When CoNi5 in P-62m is calculated with SevenNet-0 (machine-learned potential), the formation enthalpy is 0.0 eV per atom.

When Ga2AlP3 in Cm (Cm order with 50% unlike pairs) is calculated with PET-OMat-S (machine-learned potential), the formation enthalpy is -0.5 eV per atom.